DFT results

We ran r2SCAN meta-GGA on an O atom (bonded to 1 In and 2 Ga; 2.99 Å from the defect) at an O vacancy holding one H (charge +1; as H on metal; the missing O was bonded to 3 Ga; nearest metals Ga at 1.9 Å, Ga at 2.2 Å, Ga at 2.5 Å, Ga at 3.4 Å and Ga at 3.4 Å) in amorphous InGaO_x (In/Ga = 1/5) (remark: such values missed their lab check; a learned potential made the glass; includes a lasting rearrangement of the glass; the sign means little, as η is near 1) and found that its nuclear quadrupole coupling constant C_Q of ¹⁷O is 4.39 MHz and its quadrupole asymmetry parameter η is 0.91.
We ran harmonic transition-state theory on rev-vdW-DF2 on Cl transfer to the surface (SiH2Cl2* → SiH2Cl* + Cl*) on the Si-terminated NbSi2(10-12) slab with a preadsorbed Nb layer of 16.9 atoms nm⁻² (cell cross-section 1.53 nm^2) (remark: this method missed its lab check on clean surfaces' barriers; the surface itself rearranges; an adsorbed state may be short-lived; it may split as it lands; the layer has a lower arrangement that the search missed; the layer is metastable; further bonds break past the saddle) and found that its base-10 logarithm of the forward reaction rate constant in s⁻¹ at 200 °C is 12.6, its base-10 logarithm of the forward reaction rate constant in s⁻¹ at 300 °C is 12.6 and its base-10 logarithm of the forward reaction rate constant in s⁻¹ at 400 °C is 12.6.